Calculated properties

Within PBEsol on r2SCAN geometries, a struck Si lattice atom in elemental silicon in No. 227 (bonded to 4 Si, 144-atom cell at 0 K, kicked along [0.78 0.26 1], 25° from pointing at a bonded neighbour, on a line that passes 0.9 Å from the Si atom 3.7 Å ahead, one trajectory after a recoil of 20.6 eV) (remark: not checked against measurements) is found to have a trajectory's peak potential energy above that of the defect-free crystal of 15.16 eV. An F atom (bonded to Si; accepting an H bond from O) of intact adsorbed SiF2 on amorphous SiO2 surface with OH at an areal density of 4.1 nm⁻² (coverage 0.69 per nm²) was studied in r2SCAN ΔSCF on r2SCAN+rVV10 geometries (remark: its lab check passed, but had no case like this; one small patch, and a learned potential made the glass; the surface is metastable, as it has a lower form; at best metastable, as a reacted form is lower), where its F 1s BE (vs. E_vac of the adsorbate-free surface, one-point calibration to experiment) equals 691.42 eV.